First-principles data

crystal & system & method & remark & fragmentation energy at 0 K [eV] \\
\hline
the gas-phase dissociation PH(tBu)⁻ → P(tBu)⁻ + H & - & ωB97M-V//ωB97X-D3(BJ) & not checked against measurements & 3.51 \\
the gas-phase dissociation CHCl2Br⁺ → CHClBr⁺ + Cl & - & ωB97M-V//ωB97X-D3(BJ) & not checked against measurements & 0.79 \\
gas-phase dissociation Si(OEt)⁺ → Si + OEt⁺ (rearranged) & - & ωB97M-V//ωB97X-D3(BJ) & not checked against measurements & 4.90 \\
the gas-phase dissociation InH2(NMe2)⁺ → InH2 + NMe2⁺ & - & ωB97M-V//ωB97X-D3(BJ) & not checked against measurements; a ground state's spin is unsure; the ion is taken intact, though it has a lower isomer & 4.16 \\
gas-phase reaction TaF₅⁻ → TaF₄ + F⁻ & - & ωB97M-V//ωB97X-D3(BJ) & not checked against measurements & 3.83 \\
the gas-phase dissociation BH3(NMe3)⁺ → BH3⁺ + NMe3 & - & ωB97M-V//ωB97X-D3(BJ) & not checked against measurements & 4.64 \\
gas-phase reaction RuCl₂Br₂⁻ → RuClBr₂ + Cl⁻ & - & ωB97M-V//ωB97X-D3(BJ) & not checked against measurements & 2.98 \\
gas-phase dissociation [(GaF3)2]⁻ (rearranged) → GaF3⁻ + GaF3 & - & ωB97M-V//ωB97X-D3(BJ) & not checked against measurements & 2.25 \\
In(NH₂)⁺ + F dissociation pathway of isolated InF(NH₂)⁺ & - & ωB97M-V//ωB97X-D3(BJ) & not checked against measurements & 3.30 \\
gas-phase dissociation V(O)Me⁻ → VO⁻ + CH3 & - & ωB97M-V//ωB97X-D3(BJ) & not checked against measurements & 2.44 \\
gas-phase dissociation MoO2(Me-amd)⁻ → MoO(Me-amd)⁻ + O & Me-amd: N,N'-dimethylacetamidinato & ωB97M-V//ωB97X-D3(BJ) & not checked against measurements; a ground state's spin is unsure & 7.51 \\
RuO₃⁻ + F dissociation channel of isolated RuO₃F⁻ & - & ωB97M-V//ωB97X-D3(BJ) & not checked against measurements; unsure, as CCSD(T) disagrees & 3.38 \\
gas-phase dissociation Ir(Me-amd)(C2H4)⁻ → Ir(Me-amd)⁻ (rearranged) + C2H4 & Me-amd: N,N'-dimethylacetamidinato & ωB97M-V//ωB97X-D3(BJ) & not checked against measurements; includes a large, rough spin-orbit shift & 2.70 \\
the gas-phase dissociation WCl2Br2⁺ → WClBr2⁺ + Cl & - & ωB97M-V//ωB97X-D3(BJ) & not checked against measurements; a ground state's spin is unsure & 3.88 \\
the gas-phase dissociation NClBr2⁺ → NBr2⁺ + Cl & - & ωB97M-V//ωB97X-D3(BJ) & not checked against measurements & 2.08 \\
the gas-phase dissociation mmp⁻ → CH3OCH2C(CH3)2⁻ (as loosely held pieces) + O & parent molecule: 1-methoxy-2-methyl-2-propoxyl radical & ωB97M-V//ωB97X-D3(BJ) & not checked against measurements & 4.86 \\
MoO⁺ + Cl dissociation pathway of isolated MoOCl⁺ & - & ωB97M-V//ωB97X-D3(BJ) & not checked against measurements; a ground state's spin is unsure & 4.01 \\
gas-phase dissociation [(Al(NMe2)3)2]⁺ (rearranged) → Al(NMe2)3⁺ + Al(NMe2)3 & - & ωB97M-V//ωB97X-D3(BJ) & not checked against measurements & 2.91 \\
reaction CoF(CO)₃⁺(g) → Co(CO)₃(g) + F⁺(g) & - & ωB97M-V//ωB97X-D3(BJ) & not checked against measurements; a ground state's spin is unsure & 13.78 \\
gas-phase reaction GaH(OH)⁻ → Ga(OH) + H⁻ & - & ωB97M-V//ωB97X-D3(BJ) & not checked against measurements & 1.67 \\
SnHCl₂⁺ + Cl dissociation pathway of isolated SnHCl₃⁺ & - & ωB97M-V//ωB97X-D3(BJ) & not checked against measurements & 0.99 \\
the gas-phase dissociation ZnCpMe⁺ (rearranged) → ZnMe⁺ + Cp & - & ωB97M-V//ωB97X-D3(BJ) & not checked against measurements & 2.18 \\
gas-phase dissociation SiPhCl2⁺ → SiPhCl⁺ + Cl & - & ωB97M-V//ωB97X-D3(BJ) & not checked against measurements & 4.70 \\
the gas-phase dissociation TaCl4(OCH2CF3)⁺ (rearranged) → TaCl4 + OCH2CF3⁺ (rearranged) & - & ωB97M-V//ωB97X-D3(BJ) & not checked against measurements & 1.78 \\